Simulation summary

| compound | symmetry | case | functional | remark | result |
|---|---|---|---|---|---|
| MgCu<sub>4</sub>Sn | F-43m, No. 216 | - | PW91 | doubtful | near-Fermi-level density of states (DOS, window half-width ≈ 0.2 eV) 0.148 states/eV per atom |
| B2 osmium monosilicide | - | +4.5% shear deformation between [110] and [001] | DFT (PBE) | doubtful | near-Fermi-level density of states (DOS, window half-width ≈ 0.2 eV) 0.135 states/eV per atom; energy relative to the unstrained structure 6.922 meV atom⁻¹ |
| Ti<sub>3</sub>VSi<sub>4</sub> | Pmmm, No. 47 | - | r2SCAN+rVV10 | - | near-Fermi-level density of states (DOS, window half-width ≈ 0.2 eV) 0.580 states/eV per atom |
| AgCu2Ga | P4/mmm | +3% biaxial strain in the (001) plane, other dimensions held | DFT (PBEsol) | - | near-Fermi-level density of states (DOS, window half-width ≈ 0.2 eV) 0.291 states/eV per atom; Fermi-surface average of v<sub>F</sub> 10.29 10⁵ m/s; mean in-plane stress (negative in compression) 6.681 GPa |
| TaRu<sub>2</sub>Al | P4/mmm, No. 123 | - | DFT (PBEsol) | - | near-Fermi-level density of states (DOS, window half-width ≈ 0.2 eV) 0.239 states/eV per atom; Fermi-surface average of v<sub>F</sub> 4.553 10⁵ m/s |
| RbCuAlN<sub>2</sub> | P-4m2, No. 115 | - | AM05 | - | near-Fermi-level density of states (DOS, window half-width ≈ 0.2 eV) 0.563 states/eV per atom; spin polarization P close to the Fermi level 22.02 %; largest atomic spin magnetic moment 0.235 μ_B |
| SnSe2 | P63/mmc | - | DFT-LDA | - | near-Fermi-level density of states (DOS, window half-width ≈ 0.2 eV) 0.422 states/eV per atom |
| RhCo2 | P-3m1 | - | vdW-DF-cx | - | near-Fermi-level density of states (DOS, window half-width ≈ 0.2 eV) 1.357 states/eV per atom; Fermi-surface average of v<sub>F</sub> 3.049 10⁵ m/s; spin polarization P close to the Fermi level -23.20 %; largest atomic spin magnetic moment 1.692 μ_B |
| Pd<sub>4</sub>GeTi | P-6m2, No. 187 | under 3 GPa pressure | DFT (PBE) | - | near-Fermi-level density of states (DOS, window half-width ≈ 0.2 eV) 0.721 states/eV per atom |
| Co<sub>5</sub>Pd<sub>3</sub> | C2/m, No. 12 | - | DFT (PBEsol) | - | near-Fermi-level density of states (DOS, window half-width ≈ 0.2 eV) 1.020 states/eV per atom; spin polarization P close to the Fermi level -73.43 %; largest atomic spin magnetic moment 1.846 μ_B |
| MoP | P-6m2 | - | optB88-vdW | - | near-Fermi-level density of states (DOS, window half-width ≈ 0.2 eV) 0.413 states/eV per atom; Fermi-surface average of v<sub>F</sub> 5.897 10⁵ m/s |
| WCrO<sub>6</sub> | P4/mmm, No. 123 | under 12 GPa pressure | DFT (PBEsol) | - | near-Fermi-level density of states (DOS, window half-width ≈ 0.2 eV) 0.398 states/eV per atom |
| NaBaIn<sub>2</sub>GaP<sub>4</sub> | P-42m, No. 111 | -3% [001] uniaxial strain | r2SCAN meta-GGA | doubtful | near-Fermi-level density of states (DOS, window half-width ≈ 0.2 eV) 0.027 states/eV per atom |
| LaPdIn2 | Cmmm | on the lattice of LaNiIn2 | DFT (PBEsol) | - | near-Fermi-level density of states (DOS, window half-width ≈ 0.2 eV) 0.623 states/eV per atom |
| CsCl-type MgRh | Pm-3m | - | DFT (PBE) | - | near-Fermi-level density of states (DOS, window half-width ≈ 0.2 eV) 0.594 states/eV per atom; Fermi-surface average of v<sub>F</sub> 6.215 10⁵ m/s |
| purple gold (AuAl<sub>2</sub>) | - | - | DFT (PBEsol) | - | near-Fermi-level density of states (DOS, window half-width ≈ 0.2 eV) 0.300 states/eV per atom; Fermi-surface average of v<sub>F</sub> 11.03 10⁵ m/s |
| LiHgB<sub>2</sub>C<sub>2</sub> | P-3m1, No. 164 | - | vdW-DF-cx | - | near-Fermi-level density of states (DOS, window half-width ≈ 0.2 eV) 0.234 states/eV per atom |
| RuIrSi<sub>4</sub> | R-3m, No. 166 | in the RuCoSi<sub>4</sub> lattice | DFT (PBE) | - | near-Fermi-level density of states (DOS, window half-width ≈ 0.2 eV) 0.367 states/eV per atom |
| RuNbO<sub>4</sub> | Cmmm, No. 65 | under 5 GPa pressure | WC | - | near-Fermi-level density of states (DOS, window half-width ≈ 0.2 eV) 0.693 states/eV per atom; spin polarization P close to the Fermi level -28.98 %; largest atomic spin magnetic moment 0.283 μ_B |
| MgHfSi | P6<sub>3</sub>/mmc, No. 194 | - | DFT (PBEsol) | - | near-Fermi-level density of states (DOS, window half-width ≈ 0.2 eV) 0.665 states/eV per atom; Voigt–Reuss–Hill shear modulus 56.28 GPa; Hill-averaged Young's modulus 143.9 GPa; elastic tensor component C<sub>11</sub> 166.7 GPa; elastic tensor component C<sub>12</sub> 85.99 GPa; elastic tensor component C<sub>13</sub> 68.84 GPa |
| NbZrTaO<sub>6</sub> | P3m1, No. 156 | - | r2SCAN meta-GGA | - | near-Fermi-level density of states (DOS, window half-width ≈ 0.2 eV) 0.799 states/eV per atom |
| TaCo<sub>2</sub>Al | P4/mmm, No. 123 | - | DFT (PBEsol) | - | near-Fermi-level density of states (DOS, window half-width ≈ 0.2 eV) 0.720 states/eV per atom; Fermi-surface average of v<sub>F</sub> 3.743 10⁵ m/s; Voigt–Reuss–Hill shear modulus 98.33 GPa; Hill-averaged Young's modulus 256.3 GPa; elastic tensor component C<sub>11</sub> 331.6 GPa; elastic tensor component C<sub>12</sub> 156.9 GPa |
| Cu<sub>3</sub>GeO<sub>4</sub> | Cm, No. 8 | under 12 GPa pressure | DFT (PBE) | - | near-Fermi-level density of states (DOS, window half-width ≈ 0.2 eV) 0.794 states/eV per atom |
| AgAu<sub>2</sub>Sn | F-43m, No. 216 | - | PBE+D3(BJ) | - | near-Fermi-level density of states (DOS, window half-width ≈ 0.2 eV) 0.266 states/eV per atom; Fermi-surface average of v<sub>F</sub> 9.335 10⁵ m/s |
| TaNbCSi | R3m, No. 160 | - | DFT-LDA | - | near-Fermi-level density of states (DOS, window half-width ≈ 0.2 eV) 0.656 states/eV per atom; Fermi-surface average of v<sub>F</sub> 4.988 10⁵ m/s |
| Pd<sub>2</sub>AuAg | Fm-3m, No. 225 | in the Pd<sub>2</sub>AuIn lattice | r2SCAN meta-GGA | doubtful | near-Fermi-level density of states (DOS, window half-width ≈ 0.2 eV) 0.430 states/eV per atom; Fermi-surface average of v<sub>F</sub> 3.315 10⁵ m/s |
| TiSe2 | - | sheet | r2SCAN meta-GGA | - | near-Fermi-level density of states (DOS, window half-width ≈ 0.2 eV) 0.176 states/eV per atom |
| aluminium | Fm-3m, No. 225 | - | SCAN | - | near-Fermi-level density of states (DOS, window half-width ≈ 0.2 eV) 0.388 states/eV per atom; Fermi-surface average of v<sub>F</sub> 14.57 10⁵ m/s |
| TaPtS<sub>2</sub>Se<sub>2</sub> | P-3m1, No. 164 | (0001)-plane biaxial strain: +1%, cell clamped out of plane | PBE+D3(BJ) | - | near-Fermi-level density of states (DOS, window half-width ≈ 0.2 eV) 0.346 states/eV per atom; energy relative to the unstrained structure 2.408 meV atom⁻¹; mean in-plane stress (negative in compression) 2.029 GPa |
| Al<sub>2</sub>Mo | P-3m1, No. 164 | - | RPBE | - | near-Fermi-level density of states (DOS, window half-width ≈ 0.2 eV) 0.580 states/eV per atom; Fermi-surface average of v<sub>F</sub> 4.205 10⁵ m/s |
| ordered HgSe<sub>0.5</sub>Te<sub>0.5</sub> | C2/m, No. 12 | in the Pb<sub>2</sub>SeTe lattice | DFT (PBEsol) | - | near-Fermi-level density of states (DOS, window half-width ≈ 0.2 eV) 0.303 states/eV per atom |
| AuCrTe2 | P-3m1 | - | AM05 | - | near-Fermi-level density of states (DOS, window half-width ≈ 0.2 eV) 0.358 states/eV per atom; Fermi-surface average of v<sub>F</sub> 5.304 10⁵ m/s; spin polarization P close to the Fermi level 30.49 %; largest atomic spin magnetic moment 3.405 μ_B |